Calculated properties

With ωB97X-D3(BJ), we obtain for VCl4 + N2H4 → V(NH2NH)Cl3 + HCl (gas-phase protonolysis) a r_V–N (new bond in product 1) of 1.86 Å, a MBO(V–N) for the new bond in the first product of 1.60, a net atomic charge of V in the first product by Hirshfeld partitioning of 0.33 e, a r_H–Cl (new bond in product 2) of 1.28 Å and a Mayer bond order of the new H-Cl bond in the second product of 0.99.